Simulation summary

NiSi (Pnma, #62), randomly distributed substitutional In on Si sites, 3.1 defects per 100 lattice sites, i.e. 6% of the Si sublattice
functional: r2SCAN on PBEsol geometries
density of states at the Fermi level: 0.26 states/(eV atom)

F/a-HfO2 at 6.7 F atoms nm⁻², C atom (bonded to 3 H and C; C-C 1.52 Å) of intact adsorbed Ru(EtCp)2, adsorption density 0.84 nm⁻²
functional: r2SCAN+rVV10
remark: one small patch, and a learned potential made the glass; the surface is metastable, as it has a lower form
bond length C-H: 1.09 Å
height above the adsorbate-free surface's top heavy atom: 0.7 Å